Calculated properties

Calculations on AlMnPt [P63/mmc, no. 194] with LAK yield an average DOS within approximately ±0.2 eV of the Fermi level of 0.302 states/eV per atom, a spin polarization near the Fermi level of -2.10 % and a maximum spin magnetic moment on a single atom of 4.018 μB. Calculations on FeGaV6 [Pm-3, no. 200] with LDA yield an average DOS within approximately ±0.2 eV of the Fermi level of 0.902 states/eV per atom. Calculations on Fe2NNiPt [P4/mmm, no. 123] (15 GPa) with PBEsol yield an average DOS within approximately ±0.2 eV of the Fermi level of 0.849 states/eV per atom, a spin polarization near the Fermi level of -54.67 %, a maximum spin magnetic moment on a single atom of 2.444 μB, a magnetocrystalline anisotropy energy (positive for an easy axis) of 0.365 meV atom⁻¹, a magnetocrystalline anisotropy energy per unit volume (positive values favor an easy axis) of 5.664 MJ/m³ and an orbital magnetic moment μL of the most magnetic species of 0.029 μB. With LDA, we obtain for PoZr [P63/mmc, no. 194] (uniaxial [1-100] strain of +1.5%, laterally clamped) an average DOS within approximately ±0.2 eV of the Fermi level of 0.404 states/eV per atom. Calculations on FePt2Ni [P4/mmm] (+0.75% biaxial strain in the (001) plane) with PBEsol yield an average DOS within approximately ±0.2 eV of the Fermi level of 0.881 states/eV per atom, an average Fermi velocity of 3.251 10⁵ m/s, a spin polarization near the Fermi level of -55.35 %, a maximum spin magnetic moment on a single atom of 3.178 μB, an elastic strain energy of 1.504 meV atom⁻¹ and an average in-plane normal stress (+ tensile, − compressive) of 2.354 GPa. With PBEsol, we obtain for Co2Ga3Zr3 [P-62m, no. 189] an average DOS within approximately ±0.2 eV of the Fermi level of 0.570 states/eV per atom. With r2SCAN, we obtain for NbO4V [P-4m2, no. 115] an average DOS within approximately ±0.2 eV of the Fermi level of 0.049 states/eV per atom, a spin polarization near the Fermi level of 67.86 % and a maximum spin magnetic moment on a single atom of 1.845 μB. Calculations on Co4In3Mn [R-3m, no. 166] (+0.5% equibiaxial strain in (0001)) with PBEsol yield an average DOS within approximately ±0.2 eV of the Fermi level of 0.727 states/eV per atom, a spin polarization near the Fermi level of 16.71 %, a maximum spin magnetic moment on a single atom of 3.206 μB, an elastic strain energy of 0.679 meV atom⁻¹ and an average in-plane normal stress (+ tensile, − compressive) of 1.590 GPa. Calculations on Ga2SSb2Se5 [P-3m1, no. 164] with PBEsol+D3 yield an average DOS within approximately ±0.2 eV of the Fermi level of 0.176 states/eV per atom. Calculations on CuIn4Ni2 [R-3m, no. 166] (in the unit cell of Ni2CuSn4) with PBEsol yield an average DOS within approximately ±0.2 eV of the Fermi level of 0.519 states/eV per atom, a G_Hill of 25.24 GPa, a modulus of elasticity (Hill average) of 69.37 GPa, an elastic constant C11 of 117.9 GPa, an elastic constant C12 of 80.24 GPa and an elastic constant C13 of 79.51 GPa. Calculations on NaAlSi [P4/nmm] (+2% biaxial strain in the (001) plane) with vdW-DF-cx yield an average DOS within approximately ±0.2 eV of the Fermi level of 0.146 states/eV per atom, an elastic strain energy of 5.174 meV atom⁻¹ and an average in-plane normal stress (+ tensile, − compressive) of 1.942 GPa. With HSE06, we obtain for Mg3SnY4 [R-3m, no. 166] an average DOS within approximately ±0.2 eV of the Fermi level of 0.527 states/eV per atom. Calculations on MoO2PSr [P4/mmm, no. 123] with r2SCAN yield an average DOS within approximately ±0.2 eV of the Fermi level of 0.305 states/eV per atom. With LDA, we obtain for Au5NiSb [P4/mmm, no. 123] an average DOS within approximately ±0.2 eV of the Fermi level of 0.514 states/eV per atom. With rev-vdW-DF2, we obtain for Co2Se [Cmcm] (on the lattice of Co2Te) an average DOS within approximately ±0.2 eV of the Fermi level of 0.842 states/eV per atom, a spin polarization near the Fermi level of 23.89 %, a maximum spin magnetic moment on a single atom of 1.228 μB, a magnetocrystalline anisotropy energy (positive for an easy axis) of 0.194 meV atom⁻¹, a magnetocrystalline anisotropy energy per unit volume (positive values favor an easy axis) of 1.794 MJ/m³ and an orbital magnetic moment μL of the most magnetic species of 0.048 μB. Calculations on IrNiRaSe6 [P312, no. 149] (in the unit cell of RaIrPtSe6) with r2SCAN yield an average DOS within approximately ±0.2 eV of the Fermi level of 0.542 states/eV per atom. Calculations on AuInSb [F-43m, no. 216] with LDA yield an average DOS within approximately ±0.2 eV of the Fermi level of 0.534 states/eV per atom and an average Fermi velocity of 8.316 10⁵ m/s. Calculations on IrPdRaSe6 [P-6m2, no. 187] with rMS-RPBEl (remark: doubtful: the cell's symmetry or starting geometry may have kept it from a lower structure) yield an average DOS within approximately ±0.2 eV of the Fermi level of 0.478 states/eV per atom. With MS-B86bl, we obtain for Hf2IrSi2 [P4/mbm, no. 127] (shear strain of +3% between the [100] and [001] directions) an average DOS within approximately ±0.2 eV of the Fermi level of 0.402 states/eV per atom. Calculations on Pt2ScSn [Cmcm, no. 63] (in the unit cell of ScPt2Ge) with HSE03 yield an average DOS within approximately ±0.2 eV of the Fermi level of 0.198 states/eV per atom. With AM05, we obtain for Mo3Nb2Ti [Cmmm, no. 65] (biaxially strained by +1.5% in the (010) plane, cell otherwise fixed) an average DOS within approximately ±0.2 eV of the Fermi level of 1.125 states/eV per atom. With r2SCAN, we obtain for AuCu2Li [I-4m2, no. 119] (+1.6% equibiaxial strain in (110)) an average DOS within approximately ±0.2 eV of the Fermi level of 0.251 states/eV per atom, an average Fermi velocity of 10.25 10⁵ m/s, an elastic strain energy of 4.110 meV atom⁻¹ and an average in-plane normal stress (+ tensile, − compressive) of 3.064 GPa. Calculations on AuCu2In2NiZr2 [P-4m2, no. 115] with optPBE-vdW yield an average DOS within approximately ±0.2 eV of the Fermi level of 0.249 states/eV per atom. Calculations on MoIr3Al2 [P4/mmm] with HSE06 yield an average DOS within approximately ±0.2 eV of the Fermi level of 0.129 states/eV per atom. With r²SCAN+rVV10, we obtain for AgBiSn [I4mm, no. 107] an average DOS within approximately ±0.2 eV of the Fermi level of 0.434 states/eV per atom. Calculations on LiMnPd2 [Fm-3m, no. 225] (in the unit cell of MnPd2Ga) with PBEsol yield an average DOS within approximately ±0.2 eV of the Fermi level of 0.290 states/eV per atom, an average Fermi velocity of 6.738 10⁵ m/s, a spin polarization near the Fermi level of -6.13 % and a maximum spin magnetic moment on a single atom of 3.772 μB. Calculations on Cu3Si [Fm-3m] with r2SCAN yield an average DOS within approximately ±0.2 eV of the Fermi level of 0.214 states/eV per atom, an average Fermi velocity of 11.36 10⁵ m/s, an elastic constant C11 of 160.2 GPa, an elastic constant C12 of 163.2 GPa and an elastic constant C44 of 101.6 GPa. Calculations on Co2IrNb [Amm2, no. 38] with optB88-vdW yield an average DOS within approximately ±0.2 eV of the Fermi level of 0.827 states/eV per atom. Calculations on InLa2Pt4Si3 [P-4m2, no. 115] (+2% equibiaxial strain in (001)) with rSCAN yield an average DOS within approximately ±0.2 eV of the Fermi level of 0.481 states/eV per atom. With mTASK, we obtain for C4Cr4Sc [I4/m, no. 87] (4 GPa) an average DOS within approximately ±0.2 eV of the Fermi level of 0.668 states/eV per atom. Calculations on La3AuN3 [P4/mmm] with r2SCAN yield an average DOS within approximately ±0.2 eV of the Fermi level of 0.254 states/eV per atom, a G_Hill of 65.41 GPa, a modulus of elasticity (Hill average) of 167.3 GPa, an elastic constant C11 of 197.4 GPa, an elastic constant C12 of 83.23 GPa and an elastic constant C13 of 74.18 GPa. Calculations on AsAuC2Hf4 [P-6m2, no. 187] with optB86b-vdW yield an average DOS within approximately ±0.2 eV of the Fermi level of 0.449 states/eV per atom.